formula, space group, system, method, remark, result
S diffusion from a deeper to a shallower site at Al/Rh-terminated RhAl(110), -, "1.3 S atoms/nm², from its most stable site 2.15 to 4.3 Å deep to that on the surface", BEEF-vdW on rescaled rev-vdW-DF2 geometries, "not checked against measurements; metastable, as a structure with a displaced host atom lies lower; the saddle leads to a state with a displaced host atom", overall barrier (without zero-point energy) 0.12 eV
Ti₂CN, "I4₁/amd, No. 141", "diffusion of interstitial F, at rest F takes a site of N and pushes that atom out, in the slowest direction, within the (001) plane", PBEsol + harmonic transition-state theory on rescaled r2SCAN geometries and vibrations, "not checked against measurements; the lowest interstitial has a host atom off its site, which may take a high barrier to reach; in the undisturbed crystal it would dissolve less, bind to vacancies much more strongly and perhaps move faster; most of the impurity would be trapped at vacancies, so a measured diffusivity would be lower; reaching this path from the most stable site may cost more", log10 of the diffusivity in m²/s (100 °C) -44.4; log10 of the diffusivity in m²/s (400 °C) -28.0; log10 of the diffusivity in m²/s (800 °C) -20.4; activation energy of diffusion (Arrhenius slope at 400 °C) 2.72 eV; log10 of the diffusion prefactor D0 in m²/s (400 °C) -7.6